Computed values

Q: What does DFT-PBEsol give for CrAu3 (space group #139)?
A: The average volume per atom is 16 Å³/atom.

Q: What does DFT-r2SCAN give for Sr7In3O2 (space group #65) (uniaxial [100] strain of +1%)?
A: The average volume per atom is 29 Å³/atom.

Task: estimate the ωB97X result for Pb2Mg2SSe3 (space group P4mm).
Answer: theoretical min. direct gap 5.234 eV

Q: What does PET-OMat-S (machine-learned potential) give for Sb2Te3 (space group Fdd2) (remark: doubtful: it relaxed to a cell whose proportions differ from the given one's by over 8%)?
A: The formation energy per atom is -0.1 eV per atom.
Experiment gives Sb2Te3 (rhombohedral, R-3m) a formation enthalpy of -56.5 kJ/mol, or -0.117 eV/atom (298 K).

Task: estimate the HSEsol result for AuCu (space group Pm-3m).
Answer: theoretical bandgap energy 0.0 eV

Task: estimate the DFT-r2SCAN result for spinel nickel germanate.
Answer: maximum spin magnetic moment on a single atom 1.658 μ_B
As measured, Ni2GeO4 (Fd-3m) has an ordered moment of 2.2 μB (cubic, for Ni, 4.2 K).

Q: What does rev-vdW-DF2 give for SNF (space group #114) (pressure: 3 GPa)?
A: The strong-absorption onset (α = 10 μm⁻¹) is 3.985 eV, the reflectance (589 nm) is 13.74 %, the refractive index at 589 nm is 2.178, the k (589 nm) is 0.000, the refractive index at 193 nm is 1.894 and the k (193 nm) is 0.587.

Task: estimate the DFT-PBEsol result for Na2SiSe3 (space group #36) (+1% biaxial (001) strain at constant perpendicular cell length).
Answer: reciprocal of the direction-averaged inverse hole effective mass 1.000 m₀, strain-induced change in total energy 0.801 meV per atom and direction-averaged in-plane stress σip (positive for tension) 0.604 GPa

Q: What does PET-OMat-S (machine-learned potential) give for CoNiCu3 (space group Fmm2) (Fmm2 order)?
A: The formation energy per atom is 0.0 eV per atom.

Q: What does PET-OMAD-S (machine-learned potential) give for Cd2Hg2Zn4SeS7 (space group #6) ([010]–[001] shear strain: +4.5%)?
A: The strain-induced change in total energy is 2.496 meV per atom and the shear stress σs is 0.775 GPa.

Task: estimate the rigid-ion Morse (force field) result for Ba2SrSn2O7 (space group #139).
Answer: B0 118 GPa

Q: What does DFT-PBEsol give for Ti3Pb (space group #221)?
A: The C44 is 83.30 GPa and the Hill-averaged Poisson ratio is 0.382.